DFT results

Calculations on K2NaYCl6 (#148) with r2SCAN (remark: doubtful: the cell and its end members may not have kept one structure) yield a mixing energy relative to K3YCl6 and Na3YCl6 in the R-3 structure of -12.19 meV/atom.